TiNbCrN3 in P3m1
functional: SevenNet-0 (machine-learned potential)
mean atomic volume: 9.9 A^3/atom